Relaxed structures from a DFT study of these cases:
- interstitial B in Ti2N (P42/mnm)
- a neutral N vacancy in Ti2N (P42/mnm)
- B trapped at a vacancy of N in Ti2N (P42/mnm)
- a neutral Ti vacancy in Ti2N (P42/mnm)
- B trapped at a vacancy of Ti in Ti2N (P42/mnm)
- B migration by the interstitial mechanism in Ti2N (P42/mnm)

They can include metastable forms, forms that only their symmetry keeps from distorting, and reference structures, such as a clean host or a free molecule. Many lattices were held, and may come from another functional. Learned potentials proposed many of the starting structures, and made any amorphous part.

A supercell (1 B, 32 N and 64 Ti atoms), relaxed in r2SCAN:
97
Lattice="0 9.8862 6.0565 9.8862 0 -6.0565 0 9.8862 -6.0565" pbc="T T T"
Ti 8.925 10.969 -10.542
Ti 8.399 8.437 -9.085
Ti 6.4 11.34 -9.085
Ti 8.899 5.971 -7.575
N 7.413 7.418 -7.572
Ti 5.924 8.858 -7.572
Ti 3.949 10.906 -7.574
Ti 8.925 10.97 -7.628
N 7.367 12.379 -7.567
Ti 8.905 15.885 -7.554
Ti 8.376 3.513 -6.059
Ti 6.425 6.4 -6.057
Ti 3.46 8.431 -6.057
Ti 8.399 8.457 -6.062
N 4.949 9.878 -6.067
Ti 1.509 11.317 -6.059
Ti 6.424 11.336 -6.059
Ti 8.375 13.4 -6.055
N 9.879 14.823 -6.07
Ti 6.424 16.286 -6.057
N 9.879 4.937 -6.044
N 0.006 9.893 -6.044
Ti 5.877 3.922 -4.556
Ti 8.905 5.999 -4.56
Ti 0.98 8.831 -4.56
Ti 4.008 10.908 -4.556
Ti 8.908 10.918 -4.553
N 7.367 2.493 -4.547
Ti 3.945 5.964 -4.548
N 2.472 7.403 -4.543
N 7.413 7.428 -4.543
Ti 5.94 8.867 -4.547
N 2.518 12.336 -4.548
N 7.419 12.359 -4.546
Ti 5.936 13.811 -4.541
Ti 3.961 15.858 -4.542
Ti 8.899 15.857 -4.539
N 7.413 17.305 -4.543
Ti 3.448 3.492 -3.029
Ti 8.212 3.629 -3.029
N 4.928 4.954 -3.029
N 9.842 5.046 -3.029
Ti 1.483 6.377 -3.029
Ti 6.413 6.408 -3.029
Ti 3.471 8.423 -3.029
Ti 8.402 8.454 -3.029
N 0.043 9.784 -3.029
N 4.957 9.876 -3.029
N 9.883 9.891 -3.029
Ti 1.672 11.201 -3.029
Ti 6.437 11.338 -3.029
B 0 12.358 -3.029
Ti 3.486 13.376 -3.029
Ti 8.415 13.376 -3.029
N 4.947 14.836 -3.029
Ti 1.485 16.28 -3.029
Ti 6.423 16.285 -3.029
Ti 0.96 13.747 -1.571
N 2.466 2.472 -1.511
Ti 0.977 3.913 -1.505
Ti 5.877 3.922 -1.502
Ti 3.945 5.964 -1.51
N 2.472 7.403 -1.515
N 7.412 7.428 -1.514
Ti 0.98 8.832 -1.497
Ti 5.94 8.867 -1.51
Ti 4.008 10.909 -1.502
Ti 8.908 10.917 -1.505
N 2.518 12.336 -1.51
N 7.419 12.359 -1.511
Ti 5.936 13.811 -1.517
Ti 3.961 15.858 -1.515
N 2.472 17.298 -1.515
Ti 3.461 3.495 0.001
N 4.936 4.953 0.01
Ti 1.486 6.374 0.005
Ti 3.461 8.43 -0.001
Ti 8.399 8.457 0.005
N 0.006 9.894 -0.013
N 4.949 9.878 0.01
Ti 1.51 11.316 0.001
Ti 6.424 11.336 0.001
Ti 3.461 13.381 -0.003
N 4.936 14.839 -0.011
Ti 1.486 16.26 -0.006
N 2.472 7.412 1.514
Ti 0.986 8.86 1.518
Ti 5.924 8.858 1.515
Ti 3.949 10.906 1.516
N 2.466 12.358 1.51
Ti 0.977 13.799 1.504
Ti 0.961 3.861 1.57
Ti 3.462 8.431 3.028
N 4.939 9.88 3.028
Ti 1.47 11.341 3.028
N 0.002 14.825 3.028
Ti 0.986 8.86 4.538

A supercell (1 B, 32 N and 64 Ti atoms), relaxed in r2SCAN:
97
Lattice="0 9.8862 6.0565 9.8862 0 -6.0565 0 9.8862 -6.0565" pbc="T T T"
Ti 9.036 10.993 -10.53
Ti 8.396 8.442 -9.088
Ti 6.417 11.303 -8.992
Ti 8.905 5.98 -7.577
N 7.414 7.423 -7.573
Ti 5.913 8.848 -7.57
Ti 3.965 10.916 -7.571
Ti 9.004 11.018 -7.624
N 7.407 12.374 -7.537
Ti 8.9 15.882 -7.55
Ti 8.388 3.54 -6.159
N 9.882 0.006 -6.058
Ti 6.418 6.412 -6.058
Ti 3.458 8.436 -6.059
Ti 8.39 8.466 -6.059
N 4.945 9.883 -6.061
N 9.884 9.895 -6.065
Ti 1.529 11.292 -6.08
Ti 6.441 11.32 -6.056
Ti 6.433 16.28 -6.052
Ti 8.373 13.421 -6.027
N 4.939 14.83 -6.05
B 7.38 2.474 -4.556
Ti 5.856 3.958 -4.552
Ti 8.894 5.99 -4.562
Ti 0.994 8.834 -4.561
Ti 3.986 10.906 -4.55
Ti 3.949 5.973 -4.548
N 2.474 7.402 -4.545
N 7.411 7.429 -4.545
Ti 5.928 8.862 -4.547
Ti 8.914 10.918 -4.544
N 2.485 12.341 -4.544
N 7.413 12.355 -4.543
Ti 5.923 13.802 -4.544
Ti 3.974 15.867 -4.543
Ti 8.91 15.866 -4.541
N 7.416 17.306 -4.541
Ti 3.437 3.508 -3.029
Ti 8.304 3.599 -2.96
N 0.005 4.948 -3.032
N 4.932 4.954 -3.01
N 9.854 5.046 -3.035
Ti 1.489 6.376 -3.028
Ti 6.41 6.414 -3.031
Ti 3.467 8.427 -3.029
Ti 8.396 8.452 -3.033
N 0.043 9.776 -3.011
N 4.949 9.874 -3.032
N 9.884 9.886 -3.029
Ti 1.615 11.224 -3.021
Ti 6.43 11.328 -3.04
N 0.018 12.357 -3.005
Ti 3.466 13.38 -3.033
Ti 8.413 13.387 -3.042
N 4.947 14.832 -3.031
Ti 1.496 16.263 -3.031
Ti 6.433 16.277 -3.034
N 7.415 12.357 -1.554
Ti 0.911 13.704 -1.567
N 2.475 2.476 -1.514
Ti 0.974 3.91 -1.517
Ti 5.89 3.918 -1.498
Ti 3.951 5.97 -1.502
N 2.475 7.4 -1.512
N 7.413 7.429 -1.513
Ti 0.992 8.829 -1.486
Ti 5.929 8.86 -1.513
Ti 3.992 10.908 -1.511
Ti 8.92 10.921 -1.519
N 2.493 12.343 -1.511
Ti 5.918 13.807 -1.528
Ti 3.963 15.869 -1.523
N 2.47 17.294 -1.516
Ti 6.421 11.308 -0.092
Ti 3.44 3.504 0.012
N 0.011 4.94 0.02
Ti 1.497 6.363 0.007
Ti 3.455 8.432 0.003
Ti 8.4 8.452 0.009
N 4.937 9.874 0.015
Ti 1.522 11.297 0.024
Ti 3.433 13.397 -0.007
N 0.006 14.822 -0.011
N 4.935 14.839 -0.027
Ti 1.495 16.251 -0.006
N 2.472 7.405 1.515
Ti 0.982 8.85 1.519
Ti 5.918 8.851 1.513
Ti 3.962 10.92 1.517
N 2.472 12.362 1.514
Ti 0.975 13.796 1.512
Ti 0.887 3.796 1.575
Ti 3.453 8.437 3.027
N 4.934 9.874 3.018
Ti 1.479 11.334 3.027
Ti 0.984 8.846 4.533

A supercell (1 B, 32 N and 64 Ti atoms), relaxed in r2SCAN:
97
Lattice="0 9.8862 6.0565 9.8862 0 -6.0565 0 9.8862 -6.0565" pbc="T T T"
N 9.884 9.896 -12.1
Ti 8.987 11.019 -10.539
Ti 8.385 8.461 -9.085
Ti 6.42 11.323 -9.085
N 9.884 12.386 -9.085
Ti 8.899 5.983 -7.592
N 7.413 7.429 -7.575
Ti 5.916 8.85 -7.571
Ti 3.961 10.913 -7.571
Ti 8.987 11.019 -7.63
N 7.392 12.368 -7.55
Ti 8.872 15.884 -7.442
Ti 8.365 3.52 -6.091
Ti 6.427 6.399 -6.062
Ti 3.464 8.436 -6.05
Ti 8.392 8.466 -6.064
N 4.948 9.884 -6.062
N 9.884 9.896 -6.069
Ti 1.517 11.302 -6.08
Ti 6.44 11.32 -6.058
Ti 6.427 16.285 -6.051
Ti 8.365 13.406 -6.022
N 4.939 14.831 -6.049
Ti 8.872 5.997 -4.671
N 7.392 2.482 -4.563
Ti 5.883 3.911 -4.551
Ti 0.986 8.839 -4.558
Ti 3.954 5.965 -4.544
N 2.472 7.4 -4.544
N 7.404 7.434 -4.534
Ti 5.93 8.864 -4.544
Ti 3.992 10.91 -4.55
Ti 8.915 10.918 -4.54
N 2.497 12.337 -4.537
N 7.412 12.351 -4.538
Ti 5.926 13.803 -4.537
Ti 3.984 15.874 -4.542
Ti 8.899 15.87 -4.521
N 7.413 17.315 -4.539
Ti 3.451 3.495 -3.028
Ti 8.238 3.563 -3.029
N 0.005 4.943 -3.028
N 4.933 4.95 -3.028
B 9.795 5.094 -3.028
Ti 1.491 6.38 -3.028
Ti 6.421 6.393 -3.028
Ti 3.469 8.426 -3.028
Ti 8.41 8.439 -3.028
N 0.038 9.793 -3.028
N 4.951 9.878 -3.028
Ti 1.598 11.243 -3.028
Ti 6.436 11.33 -3.028
Ti 3.462 13.398 -3.028
Ti 8.408 13.379 -3.028
N 4.951 14.836 -3.028
Ti 1.54 16.29 -3.028
Ti 6.43 16.284 -3.028
N 2.477 2.474 -1.515
Ti 0.977 3.904 -1.524
Ti 5.883 3.911 -1.506
Ti 3.954 5.965 -1.513
N 2.472 7.401 -1.512
N 7.404 7.434 -1.522
Ti 0.986 8.839 -1.499
Ti 5.93 8.864 -1.512
Ti 3.992 10.911 -1.506
Ti 8.915 10.918 -1.516
N 2.498 12.338 -1.519
N 7.412 12.351 -1.518
Ti 0.9 13.674 -1.527
Ti 5.926 13.803 -1.519
Ti 3.984 15.874 -1.514
N 2.475 17.3 -1.499
Ti 3.443 3.506 0.007
N 0.003 4.927 -0.026
Ti 1.501 6.361 0.001
Ti 3.464 8.436 -0.006
Ti 8.392 8.466 0.007
N 4.948 9.884 0.006
Ti 1.517 11.302 0.024
Ti 6.44 11.32 0.002
Ti 3.443 13.392 -0.007
N 0.004 14.814 0.027
N 4.94 14.831 -0.007
Ti 1.502 16.248 -0.001
Ti 0.899 3.787 1.527
N 2.474 7.413 1.5
Ti 5.916 8.85 1.514
Ti 0.998 8.87 1.52
Ti 3.961 10.913 1.514
N 2.477 12.36 1.515
Ti 0.977 13.791 1.525
Ti 3.465 8.442 3.028
N 0.001 9.886 3.028
N 4.939 9.884 3.028
Ti 1.481 11.333 3.028
Ti 0.998 8.87 4.537

A supercell (1 B, 31 N and 64 Ti atoms), relaxed in r2SCAN:
96
Lattice="0 9.8862 6.0565 9.8862 0 -6.0565 0 9.8862 -6.0565" pbc="T T T"
Ti 8.866 10.907 -10.507
Ti 8.415 8.415 -9.075
Ti 6.409 11.352 -9.082
Ti 8.421 13.364 -9.082
Ti 8.882 5.948 -7.565
N 7.415 7.415 -7.569
Ti 5.948 8.881 -7.565
Ti 3.952 10.902 -7.569
Ti 8.877 10.897 -7.562
N 7.412 12.361 -7.568
Ti 8.87 15.82 -7.569
Ti 8.428 3.474 -6.056
N 4.944 4.943 -6.056
Ti 6.41 6.409 -6.056
Ti 3.474 8.427 -6.056
Ti 8.419 8.419 -6.056
N 4.945 9.888 -6.056
Ti 6.408 11.356 -6.056
Ti 8.417 13.365 -6.056
N 9.885 14.828 -6.056
Ti 8.379 18.264 -6.056
N 7.409 2.478 -4.551
N 2.478 7.408 -4.551
Ti 8.876 10.896 -4.55
Ti 5.949 3.938 -4.543
Ti 3.938 5.948 -4.544
Ti 8.882 5.948 -4.547
N 7.415 7.415 -4.543
Ti 1.022 8.865 -4.451
Ti 5.948 8.881 -4.547
Ti 3.952 10.902 -4.543
N 2.478 12.364 -4.523
N 7.412 12.36 -4.545
Ti 5.95 13.822 -4.541
Ti 3.937 15.836 -4.541
Ti 8.87 15.82 -4.543
N 7.409 17.295 -4.523
N 4.944 0 -3.028
Ti 3.483 3.483 -3.036
N 0 4.943 -3.028
N 4.944 4.943 -3.028
Ti 1.466 6.409 -3.025
Ti 6.404 6.404 -3.036
Ti 3.478 8.42 -3.025
Ti 8.415 8.414 -3.038
N 0.001 9.886 -2.99
N 4.944 9.886 -3.028
Ti 1.472 11.358 -3.018
Ti 6.409 11.352 -3.03
Ti 3.483 13.369 -3.02
Ti 8.421 13.363 -3.03
N 4.944 14.829 -3.028
Ti 6.404 16.29 -3.02
Ti 8.866 10.907 -1.605
N 2.478 2.477 -1.533
Ti 5.95 3.936 -1.514
Ti 1.016 3.952 -1.512
Ti 3.937 5.95 -1.514
N 2.475 7.412 -1.511
N 7.409 7.409 -1.533
Ti 1.011 8.876 -1.506
Ti 5.935 8.87 -1.512
Ti 3.939 10.891 -1.509
N 2.472 12.358 -1.512
N 7.409 12.364 -1.505
Ti 1.005 13.824 -1.509
Ti 5.949 13.824 -1.512
Ti 3.938 15.835 -1.512
N 2.479 17.294 -1.504
B 0.001 0 0.001
Ti 1.509 1.508 0.001
Ti 3.485 3.485 0
N 0.002 4.944 0
N 4.944 4.943 0
Ti 1.47 6.407 0
Ti 6.402 6.402 0.001
Ti 3.479 8.416 0
N 0 9.886 0
N 4.942 9.884 0
Ti 6.413 11.345 0.001
Ti 1.468 11.353 0.001
Ti 3.478 13.363 0
Ti 1.459 16.299 0
Ti 1.016 3.951 1.513
N 2.475 7.412 1.512
Ti 1.011 8.876 1.507
Ti 5.935 8.87 1.513
Ti 3.939 10.891 1.51
N 2.472 12.358 1.513
Ti 1.005 13.825 1.51
N 0.001 4.943 3.029
Ti 1.466 6.409 3.026
Ti 3.478 8.42 3.026
N 0 9.886 2.992
Ti 1.472 11.358 3.019
Ti 1.022 8.865 4.452

A supercell (1 B, 32 N and 63 Ti atoms), relaxed in r2SCAN:
96
Lattice="0 9.8862 6.0565 9.8862 0 -6.0565 0 9.8862 -6.0565" pbc="T T T"
Ti 8.787 10.874 -10.542
Ti 8.452 8.409 -9.09
Ti 8.403 13.353 -9.063
Ti 8.873 5.907 -7.568
N 7.425 7.411 -7.574
Ti 5.963 8.889 -7.574
Ti 3.904 10.874 -7.576
Ti 8.869 10.886 -7.57
N 7.395 12.353 -7.557
Ti 8.871 15.825 -7.58
Ti 8.449 3.389 -6.057
N 9.871 4.913 -6.057
N 4.942 4.951 -6.057
Ti 6.393 6.43 -6.057
Ti 3.533 8.335 -6.057
Ti 8.437 8.408 -6.057
N 4.909 9.871 -6.057
Ti 6.382 11.353 -6.057
Ti 8.421 13.362 -6.057
N 9.881 14.839 -6.057
Ti 1.051 8.944 -4.585
N 7.395 12.353 -4.557
Ti 5.946 13.835 -4.554
N 7.436 17.314 -4.556
N 7.369 2.476 -4.532
Ti 5.951 3.96 -4.542
Ti 3.925 5.936 -4.542
Ti 8.873 5.906 -4.545
N 2.459 7.408 -4.536
N 7.425 7.411 -4.539
Ti 5.963 8.889 -4.539
Ti 3.903 10.874 -4.538
Ti 8.869 10.886 -4.544
N 2.529 12.335 -4.493
Ti 3.936 15.829 -4.548
Ti 8.871 15.825 -4.533
Ti 3.496 3.487 -3.069
Ti 8.402 13.352 -3.051
Ti 6.368 1.482 -3.011
N 0.008 4.912 -3.014
N 4.951 4.954 -3.023
Ti 1.455 6.402 -3.029
Ti 6.407 6.424 -3.026
Ti 3.475 8.41 -3.036
Ti 8.452 8.409 -3.024
N 0.03 9.903 -3.037
N 4.929 9.884 -3.031
Ti 1.48 11.375 -2.998
Ti 6.367 11.368 -3.046
Ti 3.497 13.373 -2.988
N 0.008 14.798 -3.043
N 4.951 14.84 -3.034
Ti 6.407 16.311 -3.031
Ti 3.475 18.296 -3.021
N 2.529 2.449 -1.563
Ti 8.787 10.874 -1.572
Ti 1.001 3.829 -1.485
Ti 5.947 3.949 -1.503
Ti 3.936 5.942 -1.509
N 2.465 7.397 -1.513
N 7.436 7.427 -1.501
Ti 1.013 8.88 -1.511
Ti 5.962 8.889 -1.518
Ti 3.919 10.871 -1.509
N 2.473 12.361 -1.501
N 7.368 12.362 -1.526
Ti 1.001 13.826 -1.514
Ti 5.951 13.846 -1.515
Ti 3.925 15.823 -1.515
N 2.459 17.294 -1.521
N 0.155 0.288 0
B 0.201 1.825 -0.002
Ti 3.424 3.431 0
N 4.924 4.933 0
Ti 1.464 6.371 0
Ti 6.411 6.424 0
Ti 3.482 8.398 0
Ti 8.47 8.483 0
N 0.001 9.881 0
N 4.936 9.871 0
Ti 1.448 11.355 0
Ti 6.362 11.361 0
Ti 3.492 13.353 0
Ti 1.437 16.331 0
Ti 1.002 3.83 1.485
N 2.465 7.397 1.513
Ti 1.013 8.881 1.51
Ti 5.962 8.89 1.517
Ti 3.919 10.871 1.508
N 2.473 12.361 1.501
Ti 1.001 13.826 1.513
Ti 1.455 6.403 3.029
N 0.03 9.903 3.036
N 4.929 9.885 3.031
Ti 1.48 11.375 2.999
Ti 1.051 8.943 4.585
